Simulation summary

At the DD-PBE0 on HSE06 geometries level, Y_i in Si (charge +1, spin 1, about C3v symmetry, nucleus: Si with 4 Si at 2.31 to 2.35 Å, 4.87 Å from the atom with the most spin, mean of 3 alike) (remark: the ground state is unsure; the isotropic part lacks core polarization) shows an isotropic ²⁹Si hyperfine coupling a of -8.09 MHz and an axial ²⁹Si hyperfine coupling b (A∥ = a + 2b) of 0.10 MHz.
At the r²SCAN on HSE06 geometries level, H_i in Si2N2O (#36) (charge 0, spin 1/2, about Cs symmetry, nucleus: Si with 1 O at 1.62 Å and 3 N at 1.72 to 1.73 Å, 3.32 Å from the atom with the most spin, mean of 2 alike) (remark: this charge is never the stable one; the isotropic part lacks core polarization) shows an isotropic ²⁹Si hyperfine coupling a of 1.21 MHz and an axial ²⁹Si hyperfine coupling b (A∥ = a + 2b) of -0.39 MHz.
According to r²SCAN on HSE06 geometries, the O_C-P_Si complex in 4H-SiC (#186) (4H polytype, charge +2, spin 1/2, on the hexagonal site of C and the quasi-cubic site of Si, about Cs symmetry, nucleus: Si with 4 C at 1.87 to 1.91 Å, 2.91 Å from the atom with the most spin) (remark: the isotropic part lacks core polarization) has an isotropic ²⁹Si hyperfine coupling a of -35.3 MHz and an axial ²⁹Si hyperfine coupling b (A∥ = a + 2b) of -4.05 MHz.
At the HSE06 level, the H_i-O_i complex in α-quartz SiO2 (charge 0, spin 1/2, about C1 symmetry, nucleus: Si with 4 O at 1.59 to 1.63 Å, 3.14 Å from the atom with the most spin) (remark: the isotropic part lacks core polarization) shows an isotropic ²⁹Si hyperfine coupling a of 2.00 MHz and an axial ²⁹Si hyperfine coupling b (A∥ = a + 2b) of 0.34 MHz.
According to DD-PBE0 on HSE06 geometries, the Si_N-O_i complex in beta-Si3N4 (#176) (charge 0, spin 1/2, on the N site with 3 Si at a mean 1.74 Å, about C1 symmetry, nucleus: Si with 1 O at 1.65 Å and 3 N at 1.70 to 1.81 Å, 2.64 Å from the atom with the most spin) (remark: this charge is never the stable one; the isotropic part lacks core polarization) has an isotropic ²⁹Si hyperfine coupling a of 5.69 MHz and an axial ²⁹Si hyperfine coupling b (A∥ = a + 2b) of -2.59 MHz.
According to DD-PBE0 on HSE06 geometries, the C_Si-V_Si complex in zinc blende SiGe (#216) (an ordered alloy, charge -1, spin 1/2, about Cs symmetry, nucleus: Si with 4 Ge at 2.40 to 2.45 Å, 4.33 Å from the atom with the most spin, mean of 2 alike) (remark: the ground state is unsure; may be spin-contaminated; the isotropic part lacks core polarization) has an isotropic ²⁹Si hyperfine coupling a of -15.3 MHz and an axial ²⁹Si hyperfine coupling b (A∥ = a + 2b) of -2.90 MHz.